Simulation summary

Q: What does RPBE ΔSCF on r2SCAN+rVV10 geometries give for a C atom (in CH3In; bonded to 3 H and In) of reacted InMe3 (split into CH3In (on Cu) and 2 × CH3 (on Cu)) on bare Cu(100) (coverage 0.99 per nm²) (remark: not checked against measurements; other products may be lower; a charge-transfer final state, so the main line may lie higher)?
A: The EB(C 1s) + Φ(adsorbate-free surface) − EB(C 1s, C bonded to 3 H and In in gas-phase InMe3) is -1.04 eV.

Q: What does r2SCAN ΔSCF on r2SCAN+rVV10 geometries give for a C atom (bonded to N and 3 C; C-N 1.49 Å, C-C 1.53 to 1.54 Å) of intact adsorbed W(NtBu)2(NMe2)2 on pristine C54 TiSi2(001) (adsorption density 0.64 nm⁻²) (remark: not checked against measurements; the thin slab distorts; the surface is metastable, as it has a lower form; partly dissociated, with a bond stretched by over 18%; a bond of the surface opens)?
A: The core-level C 1s binding-energy shift (relative to C bonded to N and 3 C in gaseous W(NtBu)2(NMe2)2, after adding the adsorbate-free surface's work function) is -1.63 eV, the initial-state part of the C 1s shift (relative to C bonded to N and 3 C in gaseous W(NtBu)2(NMe2)2, after adding the adsorbate-free surface's work function) is 0.14 eV and the final-state (screening) part of the C 1s shift (relative to C bonded to N and 3 C in gaseous W(NtBu)2(NMe2)2, after adding the adsorbate-free surface's work function) is -1.77 eV.

Q: What does HSE06 ΔSCF on r2SCAN+rVV10 geometries give for a C atom (bonded to 2 O and C) of intact adsorbed acetic acid on fluorinated anatase TiO2(101), with 5.2 terminal F and 5.2 bridging F per nm² (coverage 0.86 per nm²) (remark: not checked against measurements; less sure, as electrons probably drifted into a level that the hole pulls down)?
A: The ΔEB(C 1s) relative to C coordinated by 2 O and one C in AcOH gas is 0.87 eV.

Task: estimate the HSE06 ΔSCF on r2SCAN+rVV10 geometries result for a C atom (in CH3O3S; bonded to 3 H and S) of the adsorbed product of the step OH* + MeSO3H → O3SMe* + H2O on hydroxylated bixbyite Y2O3(111) surface with 3.1 bridging OH groups per nm² (adsorption density 0.52 nm⁻²) (remark: not checked against measurements; the product may have lower forms).
Answer: chemical shift ΔEb of the C 1s core level relative to C with 3 H and one S as bonded neighbours in an isolated CH3SO3H molecule -1.34 eV

Task: estimate the PBEsol ΔSCF on r2SCAN+rVV10 geometries result for a C atom (in C5H7O2, which has no bond to the surface; bonded to 3 H and C; one of 2 alike) of reacted acetylacetone (enol) (split into C5H7O2 (with no bond to the surface) and H (on N)) on β-Si3N4(0001) with 6.0 NH2 and 6.0 NH per nm² (coverage 0.67 per nm²) (remark: not checked against measurements; other products may be lower).
Answer: C 1s core-level shift relative to C bonded to 3 H and C in gas-phase Hacac, averaged over 2 such atoms -2.12 eV

Task: estimate the r2SCAN ΔSCF on r2SCAN+rVV10 geometries result for a C atom (bonded to 3 H and C) of intact adsorbed Si(nPr)(OMe)3 on bare (0001)-oriented ruthenium surface (adsorption density 0.63 nm⁻²) (remark: not checked against measurements).
Answer: core-level C 1s binding-energy shift (relative to C bonded to 3 H and C in gaseous Si(nPr)(OMe)3, after adding the adsorbate-free surface's work function) -0.86 eV, initial-state part of the C 1s shift (relative to C bonded to 3 H and C in gaseous Si(nPr)(OMe)3, after adding the adsorbate-free surface's work function) 1.09 eV and final-state (screening) part of the C 1s shift (relative to C bonded to 3 H and C in gaseous Si(nPr)(OMe)3, after adding the adsorbate-free surface's work function) -1.95 eV

Q: What does r2SCAN ΔSCF on r2SCAN+rVV10 geometries give for a C atom (bonded to 3 H and N; one of 8 alike) of intact adsorbed Hf(NMe2)4 on aminated m-HfO2(001) surface with bridging NH2 and bridging OH coverages of 3.8 and 3.8 nm⁻², respectively (adsorption density 0.95 nm⁻²) (remark: not checked against measurements; the surface is metastable, as it has a lower form; at best metastable, as a reacted form is lower)?
A: The core-level C 1s binding-energy shift relative to C bonded to 3 H and N in gaseous Hf(NMe2)4, a mean over 8 such atoms is -1.45 eV, the initial-state C 1s binding energy shift vs. C bonded to 3 H and N in gas-phase Hf(NMe2)4, mean of 8 such atoms is -0.34 eV and the final-state effect on the carbon 1s binding-energy shift relative to carbon bonded to 3 H and N in gas-phase Hf(NMe2)4, averaged over 8 such sites is -1.11 eV.

Task: estimate the RPBE ΔSCF on r2SCAN+rVV10 geometries result for a C atom (bonded to H, 2 C and Ru; C-C 1.50 Å, C-Ru 2.16 Å) of intact adsorbed RuCp2 on bare (111)-oriented iridium surface (adsorption density 0.98 nm⁻²) (remark: not checked against measurements; partly dissociated, with a bond stretched by over 18%; at best metastable, as a reacted form is lower).
Answer: EB(C 1s) + Φ(adsorbate-free surface) − EB(C 1s, C bonded to H, 2 C and Ru in RuCp2 gas) -1.08 eV

Q: What does PBEsol ΔSCF on r2SCAN+rVV10 geometries give for a C atom (in CO; bonded to O, and to Pt of the surface) of reacted Mo(CO)6 (split into C5MoO5 (on Pt) and CO (on Pt)) on bare (111)-oriented platinum surface (adsorption density 0.94 nm⁻²) (remark: not checked against measurements; other products may be lower)?
A: The C 1s core-level shift (work function of the adsorbate-free surface added) with respect to C bound to O and Mo in gaseous molybdenum hexacarbonyl is -0.93 eV.

Task: estimate the PBEsol ΔSCF on r2SCAN+rVV10 geometries result for a C atom (in C4H11HfO3; bonded to 2 H, O and C; one of 2 alike) of the adsorbed product of the step O-Hf(OEt)3* + H2O → O-Hf(OH)(OEt)2* + EtOH (earlier: Hf(OEt)4 monomer binds at O-H and loses OEt as EtOH) on OH-terminated α-cristobalite SiO2(101) bearing 4.9 single Si–OH groups per square nanometer (adsorption density 0.61 nm⁻²) (remark: not checked against measurements; the product may have lower forms).
Answer: core-level C 1s binding-energy shift (relative to C bonded to 2 H, O and C in gaseous Hf(OEt)4) -0.12 eV

Task: estimate the PBEsol ΔSCF on r2SCAN+rVV10 geometries result for a C atom (in C11H24HfN3; bonded to H, 2 C and Hf; one of 5 alike) of reacted HfCp(NMe2)3 (turned into C11H24HfN3 (with H from the slab, on O)) on Ge(100)(2×1) with 0.5 ML OH and 0.5 ML H paired on each dimer, with OH confined to one side of the row (adsorption density 0.78 nm⁻²) (remark: not checked against measurements; other products may be lower).
Answer: shift in carbon 1s binding energy from that of carbon bonded to H, 2 C and Hf in gaseous cyclopentadienyltris(dimethylamido)hafnium -0.74 eV

Task: estimate the r2SCAN ΔSCF on r2SCAN+rVV10 geometries result for a C atom (bonded to 3 H and C; one of 6 alike) of intact adsorbed W(NtBu)2(NMe2)2 on bare MgO(100) surface (adsorption density 0.57 nm⁻²) (remark: not checked against measurements).
Answer: core-level C 1s binding-energy shift (relative to C bonded to 3 H and C in gaseous W(NtBu)2(NMe2)2) -0.63 eV, initial-state part of the C 1s shift (relative to C bonded to 3 H and C in gaseous W(NtBu)2(NMe2)2) 0.27 eV and final-state (screening) part of the C 1s shift (relative to C bonded to 3 H and C in gaseous W(NtBu)2(NMe2)2) -0.90 eV

Q: What does r2SCAN ΔSCF on HSE06 geometries give for a C atom (bonded to 3 Si at 1.79 to 1.80 Å; 2.3 Å from the defect's centre; 1.0 Å into the 4H-SiC from the interface at the Si face (0001) of 4H-SiC) at a Si vacancy with added 3 H (charge -1; 3.4 Å into the 4H-SiC from the interface at the Si face (0001) of 4H-SiC) in a stack of 4H-SiC with SiO2 films on its polar faces (remark: atoms' shifts narrowly missed their lab check; one small model of the interface)?
A: The C 1s CLS vs. the mean BE inside defect-free 4H-SiC is -1.85 eV.

Task: estimate the HSE06 ΔSCF on r2SCAN+rVV10 geometries result for a C atom (bonded to 3 H and N; C-N 1.49 Å; one of 2 alike) of intact adsorbed Ta(NMe2)5 on clean α-Al2O3(0001) (adsorption density 0.73 nm⁻²) (remark: not checked against measurements; partly dissociated, with a bond stretched by over 18%; at best metastable, as a reacted form is lower).
Answer: C 1s core-level shift referenced to C with 3 H neighbours and one N neighbour in Ta(NMe2)5 vapour -0.29 eV

Q: What does r2SCAN ΔSCF give for Cd_C in cubic C (No. 227) (charge -2, atom: C with 3 C at 1.48 Å and 1 Cd at 1.92 Å, 1.9 Å from the defect) (remark: such values missed their lab check; one k-point can split like atoms by about 0.3 eV)?
A: The binding-energy shift of the C 1s photoemission peak from its position in the defect-free material is -4.34 eV, the C 1s initial-state CLS vs. defect-free bulk is -4.23 eV and the final-state relaxation contribution to the C 1s BE shift from the perfect-lattice value is -0.11 eV.

Q: What does r2SCAN ΔSCF on r2SCAN+rVV10 geometries give for a C atom (bonded to 2 H, N and C; one of 2 alike) of intact adsorbed SiH3(NEt2) on NiSi(010) (clean surface, Pnma indexing, b = shortest axis) (adsorption density 0.89 nm⁻²) (remark: not checked against measurements; the thin slab distorts; the surface is metastable, as it has a lower form)?
A: The core-level C 1s binding-energy shift (relative to C bonded to 2 H, N and C in gaseous SiH3(NEt2), after adding the adsorbate-free surface's work function) is -0.71 eV, the initial-state part of the C 1s shift (relative to C bonded to 2 H, N and C in gaseous SiH3(NEt2), after adding the adsorbate-free surface's work function) is 1.56 eV and the final-state (screening) part of the C 1s shift (relative to C bonded to 2 H, N and C in gaseous SiH3(NEt2), after adding the adsorbate-free surface's work function) is -2.27 eV.

Q: What does PBEsol ΔSCF on r2SCAN+rVV10 geometries give for a C atom (bonded to H, O and 2 C; one of 4 alike) of intact adsorbed Hf(OiPr)4 on bare (110)-oriented molybdenum surface (adsorption density 0.65 nm⁻²) (remark: not checked against measurements)?
A: The core-level C 1s binding-energy shift (relative to C bonded to H, O and 2 C in gaseous Hf(OiPr)4, after adding the adsorbate-free surface's work function) is -0.74 eV.

Q: What does r2SCAN ΔSCF on r2SCAN+rVV10 geometries give for a C atom (in C5H5Ru; bonded to H, 2 C and Ru; one of 5 alike) of the adsorbed product of the step RuCp2 → Ru(C5H5)* + C5H5* on bare Al(111) (coverage 0.91 per nm²) (remark: not checked against measurements; the product may have lower forms)?
A: The EB(C 1s) + Φ(adsorbate-free surface) − EB(C 1s, C bonded to H, 2 C and Ru in RuCp2 gas) is -1.33 eV, the initial-state part of the C 1s shift (relative to C bonded to H, 2 C and Ru in gaseous RuCp2, after adding the adsorbate-free surface's work function) is 0.88 eV and the final-state (screening) part of the C 1s shift (relative to C bonded to H, 2 C and Ru in gaseous RuCp2, after adding the adsorbate-free surface's work function) is -2.21 eV.

Task: estimate the PBEsol ΔSCF on r2SCAN+rVV10 geometries result for a C atom (in C12H10Co2O6; bonded to O and Co; one of 5 alike) of reacted dicobalt hexacarbonyl tert-butylacetylene (rearranged) on hydroxylated monoclinic ZrO2(-111), with 4.5 bridging OH per nm² (coverage 0.75 per nm²) (remark: not checked against measurements; other products may be lower; less sure, as electrons probably drifted into a level that the hole pulls down).
Answer: core-level C 1s binding-energy shift (relative to C bonded to O and Co in gaseous CCTBA, a mean over 6 such atoms) -0.91 eV

Q: What does RPBE ΔSCF on r2SCAN+rVV10 geometries give for a C atom (in CH3O; bonded to 3 H and O) of the adsorbed product of the step MeOH → OMe* + H* (MeOH dissociates at a bond to H) on W(110) with one threefold-site O atom per two top-layer W atoms (2×1 periodicity) (adsorption density 0.88 nm⁻²) (remark: not checked against measurements; the product may have lower forms)?
A: The core-level C 1s binding-energy shift (relative to C bonded to 3 H and O in gaseous MeOH, after adding the adsorbate-free surface's work function) is -1.47 eV.

Q: What does r2SCAN ΔSCF on r2SCAN+rVV10 geometries give for a C atom (in C2H6AlCl; bonded to 3 H and Al; one of 2 alike) of reacted AlMe2Cl (turned into C2H6AlClF (with F from the slab, on Si)) on Si(111), with one F on each top Si atom (coverage 0.87 per nm²) (remark: not checked against measurements; an idealized termination; other products may be lower)?
A: The C 1s core-level shift (CLS) referenced to C coordinated by 3 H and Al in the free AlMe2Cl molecule is -0.81 eV, the initial-state C 1s core-level binding-energy shift (reference: C bonded to 3 H and Al in gaseous AlMe2Cl) is 0.31 eV and the ΔEFS for C 1s relative to C bonded to 3 H and Al in gaseous AlMe2Cl is -1.12 eV.

Task: estimate the PBEsol ΔSCF on r2SCAN+rVV10 geometries result for a C atom (bonded to O, and to N and Ga of the surface) of intact adsorbed CO on bare GaN(10-10) surface (adsorption density 1.01 nm⁻²) (remark: not checked against measurements).
Answer: C 1s XPS chemical shift referenced to the C atom bonded to O in the free CO molecule -4.82 eV

Task: estimate the HSE06 ΔSCF on r2SCAN+rVV10 geometries result for a C atom (bonded to 3 H and N; one of 8 alike) of intact adsorbed Hf(NMe2)4 on AlN(0001), with OH on three in four of the top Al atoms and H2O on the rest (coverage 1.00 per nm²) (remark: not checked against measurements; the slab has an unscreened polarization field; the surface is metastable, as it has a lower form; at best metastable, as a reacted form is lower).
Answer: core-level C 1s binding-energy shift relative to C bonded to 3 H and N in gaseous Hf(NMe2)4, a mean over 8 such atoms -0.63 eV

Q: What does PBEsol ΔSCF on r2SCAN+rVV10 geometries give for a C atom (in C2H5; bonded to 2 H and C, and to Pd of the surface; one of 2 alike) of reacted AlEt3 (split into C2H5Al (on Pd) and 2 × C2H5 (on Pd)) on bare (111)-oriented palladium surface (adsorption density 0.95 nm⁻²) (remark: not checked against measurements; other products may be lower)?
A: The core-level C 1s binding-energy shift (relative to C bonded to 2 H, C and Al in gaseous AlEt3, after adding the adsorbate-free surface's work function) is -0.80 eV.